Calculated properties

Sn3S2SeTe3 (R3, no. 146) was studied in r2SCAN+D3(BJ), where its D(E) averaged from about 0.2 eV below to about 0.2 eV above E_F equals 0.186 states/eV per atom.

Ta2Co (I4/mcm, no. 140) (+1% biaxial strain in the (110) plane) was studied in DFT (PBEsol) (remark: doubtful: the average over energy may be far from the value at the Fermi level itself, and can even change the other way), where its D(E) averaged from about 0.2 eV below to about 0.2 eV above E_F equals 0.839 states/eV per atom.

UAuCu4 (F-43m) was studied in MGGAC (remark: not the ground state), where its D(E) averaged from about 0.2 eV below to about 0.2 eV above E_F equals 1.281 states/eV per atom and its spin polarisation near the Fermi level equals 63.71 %.

Within rSCAN, GaBSbAs (Pmm2) is found to have a D(E) averaged from about 0.2 eV below to about 0.2 eV above E_F of 0.027 states/eV per atom.